{"compound": "Ca3SnGe5P6", "space_group": "Cm", "method": "DFT (LDA)", "average DOS within approximately ±0.4 eV of the Fermi level [states/eV per atom]": 0.119}